First-principles data

Calculations on a Se(N) center in beta-silicon nitride (N 2c site on the threefold axis, +1 charge state, free-carrier scattering neglected, defect concentration 1 × 10²⁰ cm⁻³, directionally averaged) with HSE06 (partly with r2SCAN force constants) + T-matrix and Boltzmann transport (remark: the same calculation in r2SCAN missed its lab check on dopants that give free carriers; the defect's scattering is probably a little low; this method makes the pure crystal's conductivity far too high) yield an increase in thermal resistivity at 300 K of 6.7 m K/kW.